Simulation summary

(100)-oriented monoclinic K2HOCl surface (P21/m), 12.1 Å film
functional: DFT-HSE06
surface formation energy: 0.19 J m-2

tetragonal cesium strontium fluoride (CsSrF3) (P4/mbm), neutral Cs self-interstitial (Cs_i), 30-atom cell
functional: DFT-HSE06
computed largest Eg near the Fermi energy: 7.507 eV
computed HOMO-LUMO gap: 0.000 eV

tetragonal Ta3Zr2C5 (I4/mmm)
functional: DFT-PBEsol
DOS within ~0.2 eV of EF: 0.305 states/eV per atom

rhombohedral SnIn2Pd4Ca (R-3m), neutral antisite In on the Pd sublattice (In_Pd) (14-fold site), 32-atom cell
functional: DFT-PBEsol
DOS within ~0.4 eV of EF: 0.363 states/eV per atom

triclinic Cu2C3S3 (P-1), substitutional Sn impurity at the S site (Sn_S) (site 2 of 3), 1 in 12
functional: DFT-r2SCAN
average distance from the dopant site to its nearest neighbor: 2.166 Å
change in average atomic volume: 1.832 %

(110)-oriented tetragonal TiZr2HfN4 surface (P4mm), 6.7 Å film
functional: r²SCAN+SOC
remark: doubtful
DOS within ~0.2 eV of EF: 0.375 states/eV per atom

triclinic Ga7InP2As6 (P1), neutral As-site vacancy (V_As) (site 1 of 6), 32-atom cell, from the pure elements
functional: PET-MAD-S 1.6 (machine-learned potential)
E_f: 2.88 eV

monoclinic Zn9Hf2Sc (C2/m), substitutional Ga impurity at the Zn site (Ga_Zn) (site 2 of 3), 1 in 27
functional: DFT-r2SCAN
lattice parameter along the a axis: 8.976 Å
lattice parameter b: 5.180 Å
c-axis lattice parameter: 8.716 Å
doped-site bond distance d_avg, averaged over the 6 nearest neighbours: 2.581 Å
change in average atomic volume: 0.267 %

AlB7N4P4 (Cm), sheet, 2 layers
functional: HSE06+D3(BJ)
remark: doubtful: the k-mesh, or the interpolation on it, may be too coarse
WF: 4.96 eV

PtSSe, Te substituting for Se (site 3 of 4) in a sheet, 1 in 12
functional: DFT-HSE06
remark: doubtful: it includes the strain energy of another functional's geometry
substitution energy: 0.17 eV

Sn3Te (P4/mmm), S substituting for Te, 1 in 8
functional: DFT-r2SCAN
DOS within ~0.4 eV of EF: 0.397 states/eV per atom

orthorhombic Ca2BN2F (Pnma), substitutional Ni impurity at the B site (Ni_B), 1 in 8
functional: TM
remark: doubtful: it includes the strain energy of another functional's geometry
substitution energy: 5.02 eV

ZrAuIn (P63mc), (11-20) surface, 6.9 Å film
functional: TM
WF: 4.47 eV

monoclinic niobium diselenide (NbSe2) (Cm), substitutional As impurity at the Se site (As_Se) (site 2 of 2), 1 in 24
functional: GFN1-xTB (tight binding)
remark: doubtful: the cells may differ in a second way, such as a distortion that only some of them made, so their differences needn't come from the stated change
DOS within ~0.4 eV of EF: 1.102 states/eV per atom

(10-10)-oriented hexagonal GaHf2N surface (P63/mmc), 13.8 Å film
functional: DFT-HSE06
WF: 3.98 eV

tetragonal Sn2GaSb (I-42d), substitutional Pb impurity at the Ga site (Pb_Ga), 1 in 8
functional: DFT-PBEsol
DOS within ~0.4 eV of EF: 0.203 states/eV per atom